We ran r2SCAN with semicore states on a Ga atom (bonded to 4 O at 1.83 to 1.91 Å) in amorphous In-Ga-Zn oxide (In:Ga:Zn = 5:1:6) (defect-free, quenched sample 1) (remark: such values missed their lab check; a learned potential made the glass) and found that its ⁷¹Ga quadrupolar coupling constant C_Q is 19.9 MHz. We ran PBEsol (partly with r2SCAN force constants) + T-matrix and Boltzmann transport on substitutional Co on the In site (Co_{In}) in bixbyite In₂O₃ (Ia3̄) (indium site of S₆ point symmetry, uncharged, [defect] = 1 × 10²⁶ m⁻³) (remark: the same calculation in r2SCAN missed its lab check) and found that its decrease in the lattice contribution to the thermal conductivity at 300 K is 5.7 % and its thermal resistivity increment ΔW (300 K) is 4.7 m K/kW. When the B-vacancy pair (B_{Ga}–V_{Ga}) in wurtzite GaN (charge -3, atom: N with 1 B at 1.50 Å and 2 Ga at 1.90 Å, 1.5 Å from the defect) is calculated with DFT (r2SCAN), the ground-state partial charge on nitrogen from Bader analysis is -1.80 e and the change in N Bader charge relative to the perfect crystal is -0.19 e. When Heusler AlHfNi₂ (Fm3̄m) is calculated with RPBE + Boltzmann transport (remark: the same calculation in r2SCAN missed its lab check; the mean free path is too short for Boltzmann transport to be reliable), the electron mean free path λ at 295 K, from the ρλ product and the phonon-limited resistivity is 2.67 nm and the current-weighted average mean free path of electrons at 295 K is 3.08 nm. When Co(acac)2 adsorbed on Al/Co-terminated CoAl(110) precovered with 4.4 C2H5 per nm² (1.6 nm² cell, acac: acetylacetonate) is calculated with optB88-vdW//rev-vdW-DF2 (remark: the same calculation in rev-vdW-DF2 missed its lab check on clean surfaces; it binds differently on the clean surface), the adsorption energy difference from the bare surface (positive if weaker) is 1.32 eV. When the gas-phase ligand exchange RuCp2 + AlH3 → RuHCp + AlH2Cp is calculated with transition-state theory with Eckart tunneling on ωB97M-V//ωB97X-D3(BJ) (remark: not checked against measurements; in ωB97M-V at 300 °C it's limited by the products' separation, so only an upper bound; one step's saddle wasn't found in DFT), the high-pressure-limit log₁₀(reaction efficiency per collision) at 100 °C is -34.8, the high-pressure-limit log₁₀(reaction efficiency per collision) at 200 °C is -26.7, the high-pressure-limit log₁₀(reaction efficiency per collision) at 300 °C is -21.4 and the high-pressure-limit log₁₀(reaction efficiency per collision) at 400 °C is -17.7. When the reaction Cu(dmap)2* + O* → Cu(CH3N(CH3)CH2C(CH3)O)(dmap)* + OH* on Cu(111) (dmap: 1-dimethylamino-2-propoxide) is calculated with r2SCAN+rVV10//rev-vdW-DF2 (remark: the same calculation in rev-vdW-DF2 missed its lab check), the barrier height from the separately adsorbed reactants is 0.98 eV. When Ge in an interstitial position (Geᵢ) in beta-Si₃N₄ (lowest-energy structure on the migration pathway) is calculated with hybrid DFT (HSE06) (remark: not checked against measurements), the relaxation volume in charge state 0 is 4.7 Å3. When Ti on Mg's site in MgZn7Se8 (F-43m) (an ordered alloy) is calculated with hybrid DFT (HSE06), the nearest-neighbor Ti-Se distance (charge state +2) is 2.40 Å, the displacement of Ti from the lattice site in charge state +2 is 0.02 Å, the nearest-neighbor Ti-Se distance (charge state +1) is 2.48 Å and the displacement of Ti from the lattice site in charge state +1 is 0.02 Å. When gaseous TaF2(NH2) (name: amidodifluorotantalum) is calculated with ωB97M-V//ωB97X-D3(BJ), the E(cation, optimized) − E(cation, neutral geometry) is -0.10 eV. We ran PBE0-D3(BJ)//ωB97X-D3(BJ) on gaseous TiFCl (name: chlorofluorotitanium) and found that its ionisation energy (vertical) is 8.21 eV. We ran PBEsol on HSE06 geometries on substitutional O on the N site (O_{N}) in 2H-AlN (charge 0, spin 1/2, about Cs symmetry, nucleus: Al with 3 N at 1.86 to 1.87 Å and 1 O at 1.87 Å, 3.2 Å from the atom with the most spin) (remark: this charge is never the stable one) and found that its aluminum-27 nuclear quadrupole coupling eQV_zz/h is 11.3 MHz and its site spin magnetisation (Voronoi-cell integration) is 0.012 electrons. When the gas-phase reaction [Sc(OtBu)3]2 → 2 Sc(OtBu)3 is calculated with a collision-limit estimate on ωB97M-V//PBE0-D3(BJ) (remark: not checked against measurements), the upper-limit estimate of log10(k_∞ / s⁻¹) at T = 200 °C is -9.4, the upper-limit estimate of log10(k_∞ / s⁻¹) at T = 300 °C is -3.5 and the upper-limit estimate of log10(k_∞ / s⁻¹) at T = 400 °C is 0.6. We ran r2SCAN+rVV10 on the band of the O-H stretch of OH bonded to Ge (2 modes per cell) at the reacting site before the step O-H* + Hf(NMe2)4 → O-Hf(NMe2)3* + HNMe2 on Ge(100)-(2×1) with coadsorbed OH and H (one pair per dimer, all OH along one edge of the dimer row) (cell covering 1.3 square nanometres) and found that its harmonic wave number of the lowest-energy mode in the band is 3755 1/cm and its ω_harm (highest mode of the band) is 3762 1/cm. When CCCC* → CCC* + C* on Ni/Si-terminated NiSi(111) is calculated with harmonic transition-state theory on RPBE//rev-vdW-DF2 (remark: the saddle has no imaginary mode on a rigid slab; the surface itself rearranges; the barrier may be too low, as DFT didn't follow the whole path; the barrier may be far too high, as the path may not begin at the reactant's lowest pose), the log10 of the forward rate coefficient in s⁻¹ at 200 °C is -5.5, the log10 of the forward rate coefficient in s⁻¹ at 300 °C is -2.2 and the log10 of the forward rate coefficient in s⁻¹ at 400 °C is 0.1. When slip by 1/2[1-10] on (111) in ZnS (F-43m) (in the shuffle set, under 2% compressive biaxial strain in the plane) is calculated with PBEsol on r2SCAN geometries (remark: not checked against measurements), the γ_usf, relaxed parallel as well as perpendicular to the slip plane is 778 mJ/m². We ran hybrid DFT (HSE06) on amorphous indium gallium oxide (1:2 In:Ga) with one O replaced by Cl (O site, original bond lengths 1.82 Å (Ga), 2.10 Å (In), 2.21 Å (In)) (remark: a learned potential made the glass; not checked against measurements; one site in one model; includes a lasting rearrangement of the glass) and found that its (-1/+1) level's depth below the conduction band minimum is -0.55 eV. When the initial uptake of MoCl5 after the inhibitor HCOOH (100 Pa; a full layer wherever it stays) on bare W(110) versus amorphous Si₃N₄ with surface densities of 4.3 nm⁻² NH₂ and 4.3 nm⁻² NH (gas-phase precursor at a pressure of 10 Pa) is calculated with transition-state theory on optB88-vdW//r2SCAN+rVV10 (no better than guessing on published processes) (remark: r2SCAN+rVV10 missed its lab check on sticking probabilities; first steps on ideal surfaces, not a film's selectivity; one patch of a glass that a learned potential made; the limits are for a further step that takes 1 s or no time; the slab has a lower form; this approach missed its lab check on selectivity; uptake on Si3N4 may be too low), the lower limit of log10 r_uptake(W(110)) − log10 r_uptake(Si₃N₄) at 250 °C is -1.5 and the upper limit of the log10 uptake-rate ratio W(110)/Si₃N₄ at 250 °C is 4.7. When Pca21-phase Hf₀.₅Zr₀.₅O₂ doped with 6.25% Gd and 6.25% Sc (cation-site basis) and containing 3.12% compensating O vacancies (O-site basis) (mechanically free, single Hf₁₄Zr₁₄Gd₂Sc₂O₆₂ SQS, monodomain, long axis as 1, polarization as 3, sign of P taken from the fluorite reference) is calculated with DFT-LDA (remark: not checked against measurements; the polar phase is strongly distorted), the e31 piezoelectric coefficient is 1.89 C/m2, the e32 piezoelectric coefficient is -0.02 C/m2, the e15 piezoelectric coefficient is 0.40 C/m2 and the e24 piezoelectric coefficient is 1.13 C/m2. We ran scalar-relativistic MP2 on the C–F pair (neutral atoms, isolated) (lowest electronic state found, relative to the separated-atom limit) (remark: not checked against measurements) and found that its interaction potential at an internuclear distance of 0.25 Å is 839.6 eV, its interaction potential at an internuclear distance of 0.3 Å is 583.7 eV, its interaction potential at an internuclear distance of 0.35 Å is 421.3 eV, its interaction potential at an internuclear distance of 0.4 Å is 301.6 eV, its interaction potential at an internuclear distance of 0.45 Å is 214.0 eV and its interaction potential at an internuclear distance of 0.5 Å is 150.7 eV. When the gas-phase reaction Ti(vinyl)(OMe)3 → Ti(OMe)3 + vinyl is calculated with PBE0-D3(BJ), the Ti-C bond length to the leaving ligand in the reactant is 2.075 Å, the total WMBO to the leaving ligand is 0.82, the k_rel (relaxed force constant) of the bond undergoing dissociation is 203 N/m, the QTAIM charge of the leaving ligand in the reactant is -0.50 e and the electronic dissociation energy to unrelaxed fragments is 325 kJ mol⁻¹. When a Cl atom (in Cl3Hf; bonded to Hf; Cl-Hf 2.34 Å; one of 2 alike) of the adsorbed product of the step HfCl4 → HfCl3* + Cl* on clean (110)-oriented InP surface (coverage 0.68 × 10¹⁴ cm⁻²) is calculated with PBEsol ΔSCF on r2SCAN+rVV10 geometries (remark: not checked against measurements; the product may have lower forms), the Cl 2p3/2 core-electron binding energy shift (ΔCEBE) relative to Cl bound to Hf in an isolated HfCl₄ molecule is -1.37 eV. We ran hybrid DFT (HSE06) on O in an interstitial position (Oᵢ) in FeSi-type RuSi (P2₁3) (chemical potentials referenced to the elemental phases) (remark: an unsure finite-size correction; a lower state may be missing; not checked against measurements) and found that its formation energy with the Fermi level at midgap is 1.07 eV, its stable charge state q at midgap E_F is 0.00 e and its formation energy at the VBM for charge state 0 is 1.07 eV. We ran hybrid DFT (HSE06) on Hf adatom on free-standing monolayer 2H-MoTe₂ (remark: the defect holds the carrier little better than the perfect sheet does; the same atoms are lower as another defect; a charge is only barely stable; such values missed their lab check) and found that its (-1/0) level relative to the valence band maximum is 1.47 eV, its (-1/0) level's depth below the conduction band minimum is 0.10 eV and its (0/-1) charge transition level relative to the vacuum level is -3.74 eV. When NH3 adsorbed on Rh(111) precovered with 6.0 Cl per nm² (1.01 nm² cell) is calculated with rev-vdW-DF2 (remark: this method missed its lab check on clean surfaces), the adsorption energy, with more negative values meaning stronger binding is -1.36 eV and the adsorption energy difference from the bare surface (positive if weaker) is -0.22 eV. We ran PBEsol + Boltzmann transport with a constant relaxation time on Sn₂Al₂Ba₃ (Immm) (r²SCAN geometry, a < b < c setting) (remark: the same calculation in r2SCAN missed its lab check on Hall coefficients for a constant mean free path; the mean Hall coefficient's sign depends on the scattering that is assumed; so anisotropic that a polycrystal's value can lie far from the mean) and found that its ordinary R_H at 295 K (H ∥ a, low-field limit, negative if electron-like) is 20.9 ×10⁻¹⁰ m³/C, its ordinary low-field Hall coefficient R_H for B ∥ b at 295 K (negative for electrons) is -7.29 ×10⁻¹⁰ m³/C, its 295 K low-field ordinary Hall coefficient (B along c, electrons negative, holes positive) is 3.24 ×10⁻¹⁰ m³/C and its ordinary R_H at 295 K (low-field limit, directional average, negative if electron-like) is 5.62 ×10⁻¹⁰ m³/C. When the B–S pair (neutral atoms, isolated) (collision treated classically, repulsive wall only, lowest state found, as a function of relative translational energy) is calculated with scalar-relativistic MP2 (remark: not checked against measurements), the σ_m at 100 eV is 1.87 Å², the σ_m at 300 eV is 0.906 Å², the σ_m at 1000 eV is 0.364 Å² and the σ_m at 3000 eV is 0.130 Å². When the gas-phase oxidative addition Ir(C2H4)Cp + CH3CH2I → Ir(C2H4)(C2H5)CpI is calculated with transition-state theory with Eckart tunneling on ωB97M-V//ωB97X-D3(BJ) (remark: this method missed its lab check on rates; may be far slower at low pressure; backside and radical paths weren't searched), the log₁₀ of the rate coefficient in cm³ molecule⁻¹ s⁻¹ at 100 °C in the high-pressure limit is -17.9, the log₁₀ of the rate coefficient in cm³ molecule⁻¹ s⁻¹ at 200 °C in the high-pressure limit is -17.4, the log₁₀ of the rate coefficient in cm³ molecule⁻¹ s⁻¹ at 300 °C in the high-pressure limit is -17.0 and the log₁₀ of the rate coefficient in cm³ molecule⁻¹ s⁻¹ at 400 °C in the high-pressure limit is -16.7. We ran DFT (r2SCAN) on substitutional Ca on the Si site (Ca_{Si}) in 3C-SiC (q = +1, 3 unpaired spins) and found that its d(Ca–C) for the 4 closest C atoms is 2.26 Å and its harmonic calcium–carbon stretch constant for the 4 closest carbon atoms is 7.0 eV/Å². When gaseous IrCp(CO) (name: carbonyl(cyclopentadienyl)iridium) is calculated with B2GP-PLYP-D3(BJ)//ωB97X-D3(BJ) (remark: the singlet is spin-contaminated, so the true gap may differ much; a ground state's spin is unsure), the electronic energy of the singlet state with respect to the triplet state is 0.03 eV. We ran a mean-field microkinetic model on rev-vdW-DF2 (worse than guessing on published processes) on thermal ALD of Mo on Mo(110) from MoCl4, then HI, then H2 (doses: 10 Pa for 2 s then 100 Pa for 10 s then 100 Pa for 10 s, with 5 s purges) (remark: this model missed its lab check; no growth of Mo, with solid MoI2 favoured; that may be false, as this functional puts deposition too far uphill) and found that its net growth per cycle (GPC) of Mo at 100 °C is 0.023 atoms/nm². We ran optB88-vdW//r2SCAN+rVV10 on the reaction Ru(EtCp)2 → C14H17Ru* + H* (by C-H scission; Ru(EtCp)2 = bis(ethylcyclopentadienyl)ruthenium) at a full inhibitor layer of diethyl disulfide (bound by Et2S2 → 2 C2H5S*; 2.5 per nm²) on bare Ru(0001) surface (cell footprint 1.57 nm²) (remark: not checked against measurements; an unconfirmed saddle; the inhibitors move aside, over an unknown barrier) and found that its apparent activation energy relative to the separated reactants is 0.24 eV, its transition-state energy relative to the adsorbed state is 0.97 eV and its E_TS(inhibited) − E_TS(uninhibited), each at its best site is 1.91 eV.